DFT results

With r²SCAN+rVV10, we obtain for the ligand transfer F* + AlCl(CH3)2 → Cl* + AlF(CH3)2, which hands Cl to a top Zr atom (originally bonded to 6 F) on β-ZrF4(-111) (1.80 nm² cell) a Cl-Zr distance at the transition state (a bond that the reaction forms) of 2.40 Å, a Al-F distance at the transition state (a bond that the reaction forms) of 1.72 Å, a Al-Cl distance at the transition state (a bond that the reaction breaks) of 3.48 Å, a F-Zr distance at the transition state (a bond that the reaction breaks) of 2.22 Å and a lower bound on the transition state's imaginary frequency of 41 cm-1.